When La2FeGe4 (Amm2) is calculated with GGA-PBEsol, the lattice parameter a is 4.238 Å, the lattice parameter b is 4.325 Å, the cell parameter along the c axis is 16.21 Å, the calculated density is 6.976 g/cm3 and the average distance from each atom to its closest neighbor is 2.613 Å.